DFT results

* otherwise H-covered Si(001)-(2×1) with SB steps (nonrebonded), reaction SiH2Cl* + H* → SiH2* + HCl(g) (elimination from an adsorbed fragment; the group's Cl leaves with the other site's H) at two neighbouring atoms of a step's edge (Si-SiH2Cl and Si-H), 4.73 nm² surface cell: transition-state theory on HSE06-D3(BJ)//r²SCAN+rVV10 (remark: not checked against measurements; a lower path may exist; the products lie above the transition state) base-10 logarithm of the barrier-crossing rate constant in s⁻¹ at 400 °C -8.5, base-10 logarithm of the barrier-crossing rate constant in s⁻¹ at 600 °C -3.6, base-10 logarithm of the barrier-crossing rate constant in s⁻¹ at 800 °C -0.5, base-10 logarithm of the barrier-crossing rate constant in s⁻¹ at 1000 °C 1.6